DFT results

Hg3S4Zn in Amm2, orthorhombic, Imm2 atomic arrangement by hybrid DFT (HSE06) => relative energy vs. P-43m ordering 10.09 meV per atom
Cu3S4Sb in Amm2, orthorhombic, Imm2 atomic arrangement by BLYP (remark: doubtful: it includes the strain energy of another functional's geometry) => relative energy vs. P-43m ordering 65.16 meV per atom